gaseous AlCl3(NHMe2) (name: trichloro(dimethylamine)aluminium) was studied in ωB97M-V//ωB97X-D3(BJ) (remark: not checked against measurements; the ion is at best metastable), where its vertical photodetachment energy of the anion equals 1.48 eV.